DFT results

formula	symmetry	theory	field gradient Vzz (N) [×10²¹ V/m²]	field gradient's asymmetry (N)	quadrupole coupling size (N) [MHz]	highest NQR line (N) [MHz]	field gradient Vzz (Cu) [×10²¹ V/m²]	field gradient's asymmetry (Cu)
C10H8Br2Cl2CuN2	P21/c, #14	r2SCAN+rVV10	-5.47	0.16	2.71	2.13	-4.04	0.22